Computed values

HSE06 + one-dimensional multiphonon theory gives a Co_i center in gallium(III) nitride (net spin 3 μB at charge +2 and 2 μB at charge +1) (remark: other routes probably dominate; such values missed their lab check badly, and real capture can be far faster) a direct multiphonon capture cross-section at 300 K (electron capture at charge +2) of 9.9e-22 cm², a direct multiphonon capture cross-section at 150 K (electron capture at charge +2) of 3.2e-22 cm², a direct multiphonon capture cross-section at 450 K (electron capture at charge +2) of 5.8e-21 cm², a direct multiphonon capture coefficient at 300 K (electron capture at charge +2) of 2.6e-14 cm³/s and an activation energy of the capture cross-section near 300 K (electron capture at charge +2) of 0.09 eV.
HISS + one-dimensional multiphonon theory with HSE06 coupling predicts that a Mn_Si center in 4H-silicon carbide (on the hexagonal site of Si, net spin 4 μB at charge -1 and 5 μB at charge -2) (remark: such values missed their lab check badly, and real capture can be far faster) has a direct multiphonon capture cross-section at 300 K (electron capture at charge -1) of 2.4e-21 cm².